Ba6IrPtAu2 (R3), neutral Pt interstitial, 30-atom cell, from the pure elements | vdW-DF (remark: doubtful: it includes the strain energy of another functional's geometry) | E_form -1.6 eV
(100) WSi surface (No. 129), 11.0 Å slab | mBEEF | work function Φ 4.4 eV
Sc2PSbO8 (Cmmm) | DFT-LDA | theoretical energy band gap 1.1 eV
Al2Co (No. 123), neutral Al vacancy (VAl), 24 atoms per supercell | hybrid DFT (HSE06) | density of states N(E) averaged over approximately E_F ± 0.4 eV 0.271 states/eV per atom